Computed values

Q: What does r2SCAN give for Pd5Te (Cmmm)?
A: The density of electronic states at ε_F is 0.61 per eV per atom.